DFT results

Task: estimate the RPBE result for migration of the complex of substitutional Ge and a vacancy on Ni sites along the Σ3 (111) symmetric tilt grain boundary about [1-10] in CsCl-structured NiAl (remark: not checked against measurements).
Answer: segregation energy from the same defect in bulk NiAl (negative if bound) -1.26 eV